Computed values

At the DFT-HSE06 level, Ca2V2O7 (P-1) shows an electronic dielectric constant of 3.57, an index of refraction of 1.89, a birefringence of 0.170, a sub-gap reflectivity R of 0.095 and a high-frequency polarizability α$_{∞}$ of 15.9 Å³ per formula unit.
At the DFT-HSE06 level, orthorhombic TaO$_{5}$As (Pnma, orthorhombic) shows an electronic dielectric constant of 3.28, an index of refraction of 1.81, a birefringence of 0.077, a sub-gap reflectivity R of 0.083 and a high-frequency polarizability α$_{∞}$ of 11.4 Å³ per formula unit.
According to r2SCAN+U and HSE06, Y4MgV3O12 (P-1) has an electronic dielectric constant of 4.55, an ε$_{0}$ − ε$_{∞}$ of 15.9, an index of refraction of 2.13, a birefringence of 0.065, a sub-gap reflectivity R of 0.131 and a high-frequency polarizability α$_{∞}$ of 28.9 Å³ per formula unit.
Experiment gives CdBr2 (R-3m) a refractive index of 2.027 (at 589 nm, middle principal value). At the r2SCAN and r2SCAN+rVV10 level, CdCl2-type CdBr2 (R-3m) shows an electronic dielectric constant of 3.83, an ε$_{0}$ − ε$_{∞}$ of 3.57, an index of refraction of 1.96, a birefringence of 0.158, a sub-gap reflectivity R of 0.105 and a high-frequency polarizability α$_{∞}$ of 10.0 Å³ per formula unit.
At the r2SCAN and r2SCAN+rVV10 level, YInTeSe (R3m) shows an electronic dielectric constant of 9.73, an ε$_{0}$ − ε$_{∞}$ of 14.9, an index of refraction of 3.12, a birefringence of 0.279, a sub-gap reflectivity R of 0.265 and a high-frequency polarizability α$_{∞}$ of 22.1 Å³ per formula unit.
According to r2SCAN+U and HSE06, monoclinic RuFeSr$_{2}$O$_{6}$ (C2/m, monoclinic) has an electronic dielectric constant of 6.28, an ε$_{0}$ − ε$_{∞}$ of 28.8, an index of refraction of 2.51, a birefringence of 0.008, a sub-gap reflectivity R of 0.185 and a high-frequency polarizability α$_{∞}$ of 18.4 Å³ per formula unit.
According to DFT-r2SCAN, rhombohedral Ba$_{2}$MgB$_{2}$O$_{6}$ (R$\bar{3}$m, rhombohedral) has an electronic dielectric constant of 3.27, an ε$_{0}$ − ε$_{∞}$ of 8.05, an index of refraction of 1.81, a birefringence of 0.117, a sub-gap reflectivity R of 0.083 and a high-frequency polarizability α$_{∞}$ of 14.1 Å³ per formula unit.
According to DFT-HSE06, orthorhombic GaCd$_{2}$AgS$_{4}$ (Pmn2$_{1}$, orthorhombic) has an electronic dielectric constant of 5.34, an index of refraction of 2.31, a birefringence of 0.031, a sub-gap reflectivity R of 0.157 and a high-frequency polarizability α$_{∞}$ of 26.5 Å³ per formula unit.
According to DFT-HSE06, Er(OH)2Cl (#11) has an electronic dielectric constant of 3.23, an index of refraction of 1.80, a birefringence of 0.065, a sub-gap reflectivity R of 0.081 and a high-frequency polarizability α$_{∞}$ of 6.93 Å³ per formula unit.
According to r2SCAN+rVV10 and HSE06, triclinic V$_{2}$CuF$_{12}$ (P$\bar{1}$, triclinic) has an electronic dielectric constant of 2.66, an ε$_{0}$ − ε$_{∞}$ of 3.31, an index of refraction of 1.63, a birefringence of 0.036, a sub-gap reflectivity R of 0.057 and a high-frequency polarizability α$_{∞}$ of 15.2 Å³ per formula unit.
At the DFT-HSE06 level, orthorhombic ZrLa$_{2}$S$_{5}$ (Pnma, orthorhombic) shows an electronic dielectric constant of 7.65, an index of refraction of 2.77, a birefringence of 0.095, a sub-gap reflectivity R of 0.220 and a high-frequency polarizability α$_{∞}$ of 29.2 Å³ per formula unit.
At the DFT-HSE06 level, monoclinic Sn$_{2}$TiCa$_{2}$O$_{8}$ (C2/m, monoclinic) shows an electronic dielectric constant of 3.62, an index of refraction of 1.90, a birefringence of 0.197, a sub-gap reflectivity R of 0.097 and a high-frequency polarizability α$_{∞}$ of 19.2 Å³ per formula unit.
According to DFT-HSE06, Ba2ZnP2 (Cmc21) has an electronic dielectric constant of 8.06, an index of refraction of 2.84, a birefringence of 0.177, a sub-gap reflectivity R of 0.229 and a high-frequency polarizability α$_{∞}$ of 24.8 Å³ per formula unit.
According to r2SCAN and r2SCAN+rVV10, tetragonal Zn$_{2}$SiTe$_{4}$ (I$\bar{4}$2m, tetragonal) has an electronic dielectric constant of 8.23, an ε$_{0}$ − ε$_{∞}$ of 2.21, an index of refraction of 2.87, a birefringence of 0.044, a sub-gap reflectivity R of 0.233 and a high-frequency polarizability α$_{∞}$ of 35.2 Å³ per formula unit.
According to DFT-r2SCAN, monoclinic BaSCNCl (P2$_{1}$/m, monoclinic) has an electronic dielectric constant of 3.22, an ε$_{0}$ − ε$_{∞}$ of 3.87, an index of refraction of 1.79, a birefringence of 0.301, a sub-gap reflectivity R of 0.081 and a high-frequency polarizability α$_{∞}$ of 12.0 Å³ per formula unit.
At the DFT-HSE06 level, monoclinic GaLi$_{5}$S$_{4}$ (P2$_{1}$/m, monoclinic) shows an electronic dielectric constant of 4.17, an index of refraction of 2.04, a birefringence of 0.043, a sub-gap reflectivity R of 0.117 and a high-frequency polarizability α$_{∞}$ of 20.6 Å³ per formula unit.